First-principles data

monoclinic Sr$_2$Hf$_2$ZrO$_8$ (C2/m, no. 12) / hybrid DFT (HSE06) / calculated bandgap energy: 5.7 eV
WAl5 (R32), +2.4% uniaxial strain along [1-100] / PBEsol+SOC / calculated bandgap energy: 0.0 eV
Sc2SeSCl2 (Pmm2) / r2SCAN+D3(BJ) / calculated bandgap energy: 1.9 eV
orthorhombic BaLaAgS$_3$ (Cmcm, no. 63) / hybrid DFT (HSE06) / calculated bandgap energy: 2.7 eV
trigonal Ba$_3$In$_2$WO$_9$ (P-3m1, no. 164) / HISS+SOC / calculated bandgap energy: 4.4 eV
monoclinic Ba$_2$Nb$_2$O$_7$ (C2/m, no. 12), uniaxial [010] strain of -3% / DD-RSH-CAM / calculated bandgap energy: 7.7 eV
tetragonal Cs$_4$Na$_4$PoTe$_3$ (I4mm, no. 107) / revM11 / calculated bandgap energy: 6.2 eV
tetragonal NbRuNiAl (P4mm, no. 99) / AM05 / calculated bandgap energy: 0.0 eV
tetragonal NbPd$_2$Al (P4/mmm, no. 123), P = 8 GPa / HISS / calculated bandgap energy: 0.0 eV
monoclinic SnPb$_3$F$_4$Br$_4$ (Cm, no. 8), uniaxial ε_[010] = +1.6%, ε$_⊥$ = 0 / hybrid DFT (HSE06) / calculated bandgap energy: 3.3 eV
SnCd3SeTe3 (R3m) / hybrid DFT (HSE06) / calculated bandgap energy: 0.0 eV
rhombohedral InGa$_5$As$_6$ (R3, no. 146) / LDA+SOC / calculated bandgap energy: 0.0 eV